DFT results

When Mg11Mn7Fe2GaRhGe8O40 (space group R3m) is calculated with r²SCAN+U, the volume is 10.5 Å³/atom.